Simulation summary

r2SCAN on r2SCAN+rVV10 geometries predicts that a surface O atom (bonded to H and 2 Zn; 0.1 Å above the adsorbate-free surface's top heavy atom; one of 2 alike) beside the adsorbed product of the step O-H* + Hf(NMe2)4 → O-Hf(NMe2)3* + HNMe2 on hydroxylated wurtzite ZnO(0001), with 5.6 bridging OH per nm² (coverage 0.92 per nm²) (remark: the slab has an unscreened polarization field; the product may have lower forms) has a ground-state Bader charge of O of -1.26 e, a Bader charge of O with the core hole (hole charge included) of -0.80 e and a range (max − min) of O 1s shifts over like atoms in the initial-state approximation of 0.13 eV.
DFT-r2SCAN predicts that an O atom (bonded to 4 Zn; 3.67 Å from the defect) at an O vacancy holding one H (charge +1; as H on metal; the missing O was bonded to 1 In and 3 Zn; nearest metals In at 2.0 Å, Zn at 2.1 Å, Zn at 2.3 Å, Zn at 3.1 Å and Zn at 3.2 Å) in amorphous In-Zn-O with In:Zn = 1:5 (remark: such values missed their lab check; a learned potential made the glass) has a ¹⁷O quadrupolar coupling constant C_Q of -2.11 MHz and a quadrupolar asymmetry of 0.60.
RPBE on rescaled rev-vdW-DF2 geometries predicts that a single Sc-for-Mo substitution 1.7 Å deep in the Si-terminated (10-11) slab of hexagonal MoSi2 (remark: the same calculation in rev-vdW-DF2 missed its lab check on pure metals) has a formation energy of substitutional Sc on the Mo site (referenced to the elemental solids) of -0.24 eV and a segregation energy relative to the equivalent site 4.6 Å below the surface (negative if this site is favored) of -0.89 eV.
DFT-HSE06 predicts that a Si atom (bonded to 1 H at 1.43 Å and 3 O at 1.61 to 1.63 Å; bonded to the added H; 1.5 Å into the amorphous SiO2 from the interface) at interstitial H (charge -1; 2.4 Å into the amorphous SiO2 from the interface) in a stack of nitrided 4H-SiC(11-20)/SiO2 stack (remark: one small model of the interface) has a Si IAO charge (ground state) of 1.61 e.